We ran LDA on IrBa$_2$O$_4$ in I4/mmm ((001)-plane biaxial strain: -1%) and found that its cell volume per atom is 14 Å3/atom.